Calculated properties

| Formula | Case | Theory | sum of the sphere-projected local magnetic moments on the SiH at 83.75 fs [μ_B] | sum of the sphere-projected local magnetic moments on the SiH at 103.76 fs [μ_B] |
|---|---|---|---|---|
| 4H SiC (0001) slab with one H on every top Si atom | recoil ejection of SiH from the surface, kick 25° from the outward normal at a random open azimuth to the group SiH as a whole, which has 3 Si-C bonds to the surface and whose Si lies 1.49 Å below the highest atom, 0.98 nm² cell at 0 K, one trajectory after a recoil of 14.91 eV | r2SCAN molecular dynamics | 0.25 | 0.27 |